Formula; Symmetry; Case; Functional; Young's modulus (at small strain) [GPa]
TiN; Fm-3m; in tension along [211], other stresses relaxed; r²SCAN; 484